Computed values

- SiC (silicon carbide) (P3m1, trigonal): MS-B86bl formation energy -0.28 eV per atom; vs experimental value: SiC (cubic, beta, F-43m): formation enthalpy -65.3 kJ/mol (298.15 K)
- ordered PtSe1.2Te0.8 (P3m1, trigonal): HSE06+D3(BJ) formation energy -0.47 eV per atom